r2SCAN run on Cs2HfBr5I (space group I4mm, No. 107) finished: single-crystal elastic constant C33 = 16.28 GPa, single-crystal elastic constant C44 = 7.69 GPa, Poisson's ratio (Hill) = 0.263, longitudinal sound velocity vl (polycrystalline) = 2.019 km s⁻¹, polycrystalline transverse sound velocity = 1.145 km s⁻¹, Debye temperature (elastic) = 112.4 K
PBEsol run on CaAu2Al (space group P63/mmc) finished: single-crystal elastic constant C33 = 63.64 GPa, single-crystal elastic constant C44 = 38.49 GPa, Poisson's ratio (Hill) = 0.290
HSE06 run on CaAgCu4 (space group I-4m2, No. 119) finished: single-crystal elastic constant C33 = 110.8 GPa, single-crystal elastic constant C44 = 28.20 GPa, Poisson's ratio (Hill) = 0.354, longitudinal sound velocity vl (polycrystalline) = 4.026 km s⁻¹, polycrystalline transverse sound velocity = 1.913 km s⁻¹, Debye temperature (elastic) = 255.6 K
PBEsol run on GeC (space group P42/mnm) finished: single-crystal elastic constant C33 = 425.5 GPa, single-crystal elastic constant C44 = 123.4 GPa, Poisson's ratio (Hill) = 0.212, empirically predicted hardness HV = 18.50 GPa, longitudinal sound velocity vl (polycrystalline) = 7.713 km s⁻¹, polycrystalline transverse sound velocity = 4.664 km s⁻¹
PBEsol run on Y5Ag (space group P4/mmm, No. 123) finished: single-crystal elastic constant C33 = 67.29 GPa, single-crystal elastic constant C44 = 36.65 GPa, Poisson's ratio (Hill) = 0.268, longitudinal sound velocity vl (polycrystalline) = 3.910 km s⁻¹, polycrystalline transverse sound velocity = 2.202 km s⁻¹, Debye temperature (elastic) = 239.0 K
PBEsol run on BaCa4Zn (space group P4/mmm, No. 123) finished: single-crystal elastic constant C33 = 26.53 GPa, single-crystal elastic constant C44 = 13.34 GPa, Poisson's ratio (Hill) = 0.257, longitudinal sound velocity vl (polycrystalline) = 3.486 km s⁻¹, polycrystalline transverse sound velocity = 1.992 km s⁻¹, Debye temperature (elastic) = 197.8 K
PBEsol run on LaRh4Sn6 (space group I-42m, No. 121) finished: single-crystal elastic constant C33 = 228.5 GPa, single-crystal elastic constant C44 = 52.96 GPa, Poisson's ratio (Hill) = 0.303, longitudinal sound velocity vl (polycrystalline) = 4.629 km s⁻¹, polycrystalline transverse sound velocity = 2.463 km s⁻¹, Debye temperature (elastic) = 296.3 K
PBEsol run on dihafnium sulfide (Hf2S) (space group P-3m1, No. 164) finished: single-crystal elastic constant C33 = 220.6 GPa, single-crystal elastic constant C44 = 99.76 GPa, Poisson's ratio (Hill) = 0.312, longitudinal sound velocity vl (polycrystalline) = 4.454 km s⁻¹, polycrystalline transverse sound velocity = 2.329 km s⁻¹, Debye temperature (elastic) = 291.8 K